Simulation summary

Calculations on W3MoSi8(010) surface (Cmmm) (7.9 Å slab) with PET-MAD-S 1.6 (machine-learned potential) yield a surface energy γ of 2.14 J/m². Calculations on the (10-11) surface of trigonal Te (P3121) (16.0 Å film) with WC (remark: doubtful: it includes the strain energy of another functional's geometry) yield a surface energy γ of 0.29 J/m². Calculations on InAlN2(11-20) surface (P3m1) (9.9 Å slab) with PET-MAD-S 1.6 (machine-learned potential) yield a surface energy γ of 1.51 J/m². With PET-OMAD-S (machine-learned potential), we obtain for the (11-20) surface of GaAl2N3 (P-3m1) (5.8 Å film) a surface energy γ of 2.59 J/m². With LDA, we obtain for h-TiAl2(100) surface (7.8 Å slab) (remark: doubtful: it includes the strain energy of another functional's geometry) a surface energy γ of 2.03 J/m². Calculations on Ta3CN2(010) surface (Amm2) (13.7 Å slab) with PET-OMAD-S (machine-learned potential) yield a surface energy γ of 3.18 J/m². With WC, we obtain for Zn2AsBr(11-20) surface (R3m) (8.1 Å slab) (remark: doubtful: it includes the strain energy of another functional's geometry) a surface energy γ of 0.30 J/m². Calculations on Pt2SeTe3(010) surface (Cm) (8.0 Å slab) with r²SCAN (remark: doubtful: it includes the strain energy of another functional's geometry) yield a surface energy γ of 0.84 J/m². With PBE, we obtain for SnGeO4(100) surface (Cmmm) (12.9 Å slab) (remark: doubtful: it includes the strain energy of another functional's geometry) a surface energy γ of 0.96 J/m². Calculations on LaAuO2(11-20) surface (R-3m) (7.8 Å slab) with MS2 (remark: doubtful: it includes the strain energy of another functional's geometry) yield a surface energy γ of 0.69 J/m². Calculations on MoPtNi(100) surface (Imm2) (5.4 Å slab) with PET-OMat-S (machine-learned potential) yield a surface energy γ of 2.33 J/m². With PET-OMat-S (machine-learned potential), we obtain for CSi2(10-10) surface (P-3m1) (11.1 Å slab) a surface energy γ of 1.28 J/m². Calculations on Al3Sn(100) surface (I4/mmm) (8.5 Å slab) with PBE (remark: doubtful: it includes the strain energy of another functional's geometry) yield a surface energy γ of 0.53 J/m². With PBEsol, we obtain for the (0001) surface of Au3Mg2 (P-3m1) (16.8 Å film) a surface energy γ of 0.78 J/m². With r²SCAN, we obtain for PtNiSi2(010) surface (Pmc2_1) (5.9 Å slab) a surface energy γ of 2.16 J/m². With vdW-DF2, we obtain for CoCuGe2(100) surface (Pmn2_1) (8.7 Å slab) (remark: doubtful: it includes the strain energy of another functional's geometry) a surface energy γ of 0.91 J/m². With PBE, we obtain for CsCl-type caesium iodide(110) surface (Pm-3m) (16.5 Å slab) a surface energy γ of 0.10 J/m². Calculations on dinickel boride(101) surface (I4/mcm) (4.8 Å slab) with vdW-DF2 (remark: doubtful: it includes the strain energy of another functional's geometry) yield a surface energy γ of 1.57 J/m². Calculations on Al2Cu(100) surface (C2/m) (4.0 Å slab) with EAM (force field) yield a surface energy γ of 1.41 J/m². With revPBE, we obtain for HfZr2CN2(010) surface (Immm) (9.2 Å slab) (remark: doubtful: it includes the strain energy of another functional's geometry) a surface energy γ of 1.32 J/m². With PBEsol, we obtain for the (001) surface of Cu (Fm-3m) (10.7 Å film) a surface energy γ of 1.78 J/m². Experiment gives Cu (Fm-3m) a mean surface energy of 1.72 J/m² (solid at melting point). Calculations on zinc tin nitride(11-20) surface (P-6m2) (5.4 Å slab) with LDA yield a surface energy γ of 1.30 J/m². With PBE, we obtain for the (0001) surface of D019 Ti3Sn (P63/mmc) (9.4 Å film) (remark: doubtful: it includes the strain energy of another functional's geometry) a surface energy γ of 1.51 J/m². Calculations on BaTaS3(10-10) surface (P6_3/mmc) (6.0 Å slab) with PET-OMat-S (machine-learned potential) yield a surface energy γ of 0.19 J/m².